DFT results

When Ni9CuO10 in #2 is calculated with GW (G0W0@r²SCAN), the magnitude of the valence-band-edge exchange splitting is 0.63 eV, the energy separation between the spin-up and spin-down conduction band minima is 1.22 eV, the Z(VBM) is 0.65 and the quasiparticle renormalization factor Z at the CBM is 0.62.